First-principles data

Within B3LYP-D4/C-PCM with 12 explicit outer waters, the dication [Co(C<sub>7</sub>H<sub>6</sub>N<sub>2</sub>)(H<sub>2</sub>O)<sub>5</sub>]²⁺ in water (octahedral, quartet, ligand bound by 1 ring N, protonated at ring N; ligand, in any protonation state: benzimidazole) is found to have a mean length of the bonds between Co and the ligand's endocyclic N of 2.099 Å, a Co–water bond distance (avg.) of 2.151 Å, a number of solute–outer water hydrogen bonds with the solute as donor of 9 and a number of HOH···solute hydrogen bonds from the outer waters of 1.
Within B3LYP-D4/C-PCM with 12 explicit outer waters, the dication [Co(C<sub>3</sub>H<sub>4</sub>N<sub>2</sub>)(OH)(H<sub>2</sub>O)<sub>4</sub>]²⁺ in water (octahedral, singlet, ligand bound by 1 ring N, protonated at ring N; ligand, in any protonation state: pyrazole) is found to have a mean length of the bonds between Co and the ligand's endocyclic N of 1.919 Å, a ⟨r(Co–O<sub>OH</sub>)⟩ of 1.876 Å, a Co–water bond distance (avg.) of 1.936 Å, a number of solute–outer water hydrogen bonds with the solute as donor of 8 and a number of HOH···solute hydrogen bonds from the outer waters of 1.
Within B3LYP-D4/C-PCM with 12 explicit outer waters, the [Co(C<sub>6</sub>H<sub>4</sub>N<sub>3</sub>)(H<sub>2</sub>O)<sub>5</sub>]⁺ cation in water (octahedral, quartet, ligand bound by 1 ring N; ligand, in any protonation state: benzotriazole) is found to have a mean length of the bonds between Co and the ligand's endocyclic N of 2.135 Å, a Co–water bond distance (avg.) of 2.144 Å, a number of solute–outer water hydrogen bonds with the solute as donor of 8 and a number of HOH···solute hydrogen bonds from the outer waters of 6.
Within B3LYP-D4/C-PCM with 12 explicit outer waters, the [Co(CH<sub>2</sub>N<sub>5</sub>)(H<sub>2</sub>O)<sub>5</sub>]⁺ cation in water (octahedral, quartet, ligand bound by 1 ring N; ligand, in any protonation state: 5-aminotetrazolate) is found to have a mean length of the bonds between Co and the ligand's endocyclic N of 2.098 Å, a Co–water bond distance (avg.) of 2.152 Å, a number of solute–outer water hydrogen bonds with the solute as donor of 9 and a number of HOH···solute hydrogen bonds from the outer waters of 6.